Calculated properties

zircon-type ZrSiO4, Cu replacing Si (Cu_Si) | DD-RSH-CAM | distance from the Cu atom to its nearest neighbour, O (charge -2) 1.86 Å | displacement of the Cu atom from the lattice site (charge -2) 0.03 Å | distance from the Cu atom to its nearest neighbour, O (charge -3) 1.90 Å | displacement of the Cu atom from the lattice site (charge -3) 0.05 Å